Simulation summary

| compound | case | functional | remark | result |
|---|---|---|---|---|
| the gas-phase dissociative ionization e⁻ + CdF2 → CdF⁺ + F + 2 e⁻ | - | r²SCAN-D4//ωB97X-D3(BJ) | not checked against measurements | thermodynamic threshold (T = 0 K) 13.57 eV |
| fluorine interstitial (F_i) in a-In-Ga-Zn-O with In:Ga:Zn = 2:1:1 | EF at the CBM, referenced to ½F2 | DD-PBE0 | a learned potential made the glass; not checked against measurements | site-to-site variation (standard deviation) of ΔHf for the defect with charge -1 0.19 eV |
| the first intermediate in the aqueous cleavage of the Ge-Ge bond of GeH(GeH3)F-GeH3 (a cluster model of germanium) by OH⁻ | 3 further explicit waters, etchant at 1 mol/L, associative path; at this point: adduct | B3LYP-D4/C-PCM | - | distance between the central Ge and the leaving Ge 2.434 Å; new Ge–O bond length 1.941 Å; angle between the newly bound group and the leaving group at the reaction center 100 degrees |
| polar orthorhombic ZrO2 (space group 29) with cation-site Bi at 6.25% and compensating O vacancies on 1.56% of the O sublattice | σ = 0, Zr30Bi2O63 SQS (one configuration), monodomain, direction 1 = longest axis, direction 3 = +P defined from the fluorite structure | r²SCAN+rVV10 | not checked against measurements | stress-form piezoelectric constant (e33) -1.52 C/m2; stress-form piezoelectric constant (e31) -1.78 C/m2; stress-form piezoelectric constant (e32) -1.91 C/m2; stress-form piezoelectric constant (e15) -0.31 C/m2; stress-form piezoelectric constant (e24) 0.68 C/m2 |
| monoclinic HfO2 | strontium at the hafnium position, using elemental reference phases for the atomic chemical potentials | HSE | a hybrid suits this metal reservoir poorly; not checked against measurements | formation energy (EF = Eg/2) 4.88 eV; thermodynamically stable charge state at EF = E_VBM + Eg/2 -2 e; formation energy (charge 0, Fermi level at VBM) 8.10 eV; formation energy (charge -2, Fermi level at VBM) 10.56 eV |
| Ir on Ta's site in amorphous Ta40W35Si25 | mean over sites | RPBE on r²SCAN geometries | not checked against measurements; a learned potential made the glass; only 2 sites gave a value | E_sub (vs. bulk Ir and bulk Ta) -0.22 eV |
| e + SiH3 → H + SiH2+ + 2e (dissociative ionization, gas phase) | - | CCSD(T)//ωB97X-D3(BJ) | not checked against measurements | thermodynamic threshold (T = 0 K) 12.03 eV |
| the reaction SiCl2N(C(CH3)(NCH3))(CH3)* → Me-amd* + SiCl2* on Sc/Si-terminated ScSi(010) (axes c < a < b) | Me-amd: N,N'-dimethylacetamidinate | r²SCAN+rVV10//rev-vdW-DF2 | not checked against measurements; the program warned about an electronic state | energy of reaction with all species adsorbed separately -0.97 eV |